Calculated properties

The (10-10) surface of silver subfluoride (Ag2F) [P-3m1] (12.7 Å film) was studied in DFT-PBEsol, where its average nearest-neighbor distance equals 2.374 Å, its distance between the top and bottom atomic planes of the slab equals 11.50 Å and its shortest interatomic distance equals 2.324 Å.
Within DFT-PBEsol, the (11-20) surface of WC-type MoN [P-6m2] (10.0 Å film) is found to have an average nearest-neighbor distance of 2.117 Å, a distance between the top and bottom atomic planes of the slab of 8.404 Å and a shortest interatomic distance of 2.061 Å.